DFT results

the Al vacancy on Al/Ru-terminated Os2Al3-type Ru2Al3(110) (ideal cut) was studied in PBEsol + transition-state theory with r2SCAN vibrations (remark: the same calculation in r2SCAN missed its lab check on pure metals' adatoms; its lowest form is Ru vacancy plus Ru on Al's site; this ideal face wouldn't be stable in equilibrium; uses lower magnetic states in which it wasn't relaxed), where its log10 of the [-110]-direction defect diffusion coefficient in cm²/s at 300 °C equals -9.6, its log10 of the surface mass-transport diffusivity δD (cm³/s) at 100 °C along [-110], stoichiometric crystal equals -41.9, its log10 of the surface mass-transport diffusivity δD (cm³/s) at 300 °C along [-110], stoichiometric crystal equals -30.6 and its log10 of the surface mass-transport diffusivity δD (cm³/s) at 400 °C along [-110], stoichiometric crystal equals -27.5.

Within PBEsol + transition-state theory with r2SCAN vibrations, the Si adatom on Mo/Si-terminated C11b MoSi2(110) (ideal cut) (remark: the same calculation in r2SCAN missed its lab check on pure metals' adatoms; this ideal face wouldn't be stable in equilibrium) is found to have a log10 of the [-110]-direction defect diffusion coefficient in cm²/s at 300 °C of -8.1.

Within PBEsol + transition-state theory with r2SCAN vibrations, the silicon self-interstitial in hexagonal Pd2Si in P-62m (remark: the same calculation in r2SCAN missed its lab check on diffusion in compounds; the vibrations may not be converged with the k-points; a lower path may exist; the crystal distorts easily, so it may depend on the cell; may be far off, as the crystal is nearly unstable) is found to have a log10 D_defect (cm²/s) at 300 °C, in-plane (⊥ c) of -27.2.